Task: estimate the PBEsol+DMFT result for cubic Au-Ti-Al compound Au2TiAl [Fm-3m, no. 225] (in the Zr2TiAl lattice).
Answer: calculated Eg 0.00 eV

Q: What does vdW-DF give for tetragonal ordered Mg0.5Cd0.5Y [P4mm, no. 99]?
A: The calculated Eg is 0.00 eV.

Task: estimate the TM result for orthorhombic Ti-Ag-Al compound TiAg4Al [Cmmm, no. 65].
Answer: calculated Eg 0.00 eV

Task: estimate the HSE06 hybrid DFT result for monoclinic titanium tungsten oxide TiW2O8 [C2/m, no. 12] (in the ZrW2O8 lattice).
Answer: calculated Eg 3.62 eV

Task: estimate the r2SCAN meta-GGA result for tetragonal ordered Ti0.5Hf0.5Ir [P4/mmm, no. 123] (in the ScHfIr2 lattice).
Answer: calculated Eg 0.00 eV

Q: What does optB88-vdW give for orthorhombic scandium molybdenum boride ScMoB2 [Amm2, no. 38]?
A: The calculated Eg is 0.00 eV.

Q: What does HSE03 give for AgAl4Si [R-3m]?
A: The calculated Eg is 0.00 eV.

Task: estimate the DFT (PBEsol) result for Cd2AgAlTe4 [I-42m] (on the lattice of Mg2AgAlTe4).
Answer: calculated Eg 0.90 eV